DFT results

Formula & Symmetry & System & Method & Remark & out-of-plane strain ε_⊥ for the (0001) orientation [%] \\
\hline
ordered AlIn0.5Ga0.5O3 & P-3m1, No. 164 & -0.8% biaxial strain parallel to (0001) & PBE & - & 0.573 \\
β-Ge3N4 & - & +3% biaxial strain parallel to (0001) & PBEsol & - & -1.174 \\
intermetallic Hf2PtNiSn2 & R3m, No. 160 & -0.75% biaxial strain parallel to (0001) & PBEsol & - & 0.575 \\
alpha-Si3N4 & P31c, No. 159 & -2% biaxial strain parallel to (0001) & PBEsol & - & 1.265 \\
Na3SbSeS3 & R3m, No. 160 & -0.75% biaxial strain parallel to (0001) & r2SCAN & doubtful & 0.636 \\
ordered W0.25Mo0.75Se0.5Te1.5 & P3m1, No. 156 & +4.5% biaxial strain parallel to (0001) & rev-vdW-DF2 & - & -2.376 \\
intermetallic ScAuGa & P63mc, No. 186 & +0.8% biaxial strain parallel to (0001) & PBE & - & -1.025 \\
2H-SnS2 & P-3m1 & -0.5% biaxial strain in the (0001) plane & PBE+D3(BJ) & - & 0.458 \\
AlBN2 & P3m1, No. 156 & -2.4% biaxial strain parallel to (0001) & PBE & - & 0.804 \\
quartz-type AlAsO4 & - & +3% biaxial strain parallel to (0001) & PBEsol & - & -1.169 \\
GaBP2 & P3m1 & +1% biaxial strain in the (0001) plane & PBEsol & - & -0.256 \\
intermetallic Ru5Pt3 & P-6m2, No. 187 & +2.4% biaxial strain parallel to (0001) & r2SCAN & - & -1.958 \\
thallium scandium sulfide (TlScS2) & P63/mmc, No. 194 & +2% biaxial strain parallel to (0001) & PBEsol & - & -1.258 \\
Ge2InGaTe5 & P3m1, No. 156 & +0.75% biaxial strain parallel to (0001) & rev-vdW-DF2 & - & -0.880 \\
Ag2LiCl2Br & P3m1 & +1.5% biaxial strain in the (0001) plane & PBEsol & - & -1.991 \\
IrV3O6 & R3m & +1.5% biaxial strain in the (0001) plane & PBE & - & -3.445 \\
zinc nickel oxide (Zn2NiO3) & P-3m1, No. 164 & -3% biaxial strain parallel to (0001) & PBE & - & 2.836 \\
W2Mo & P-3m1 & -1.5% biaxial strain in the (0001) plane & PBEsol & - & 1.417 \\
ruthenium cobalt platinum silicide (RuCo2PtSi8) & R3m, No. 160 & -3% biaxial strain parallel to (0001) & PBE & - & 4.335 \\
intermetallic NbWCo6 & P-6m2, No. 187 & +1.2% biaxial strain parallel to (0001) & PBEsol & - & -0.759 \\
Bi2Te3-type In2Te3 & R-3m, No. 166 & -1.2% biaxial strain parallel to (0001) & PBE+D3(BJ) & - & 1.236 \\
ordered LiTa0.5Nb0.5O3 & R-3, No. 148 & +1% biaxial strain parallel to (0001) & PBEsol & - & -0.722 \\
BaAl2B2O7 & R32 & +1.5% biaxial strain in the (0001) plane & PBEsol & - & -1.651 \\
K2TeO3 & P-3, No. 147 & -1.5% biaxial strain parallel to (0001) & PBEsol & - & 0.823 \\
bulk Janus 3R-MoSSe & - & -2% biaxial strain parallel to (0001) & PBE+D3(BJ) & - & 1.185 \\
WSiC2 & P3m1, No. 156 & -1% biaxial strain parallel to (0001) & PBE & - & 0.524 \\
Ti6SeS5 & P-6m2, No. 187 & +1.5% biaxial strain parallel to (0001) & PBEsol & - & -0.996 \\
ordered Sn0.5Ge0.25Si0.25 & R3m, No. 160 & +2.4% biaxial strain parallel to (0001) & PBE & - & -1.074 \\
24R-SiC & R3m, No. 160 & -0.5% biaxial strain parallel to (0001) & PBEsol & - & 0.107 \\
TaMoSe2Te2 & P3m1, No. 156 & +1.2% biaxial strain parallel to (0001) & rev-vdW-DF2 & - & -0.512 \\
holmium boride (HoB2) & P6/mmm, No. 191 & -1% biaxial strain parallel to (0001) & PBE & - & 0.421 \\
ordered CoGe0.25Si0.75 & R3, No. 146 & +0.75% biaxial strain parallel to (0001) & r2SCAN & - & -0.549 \\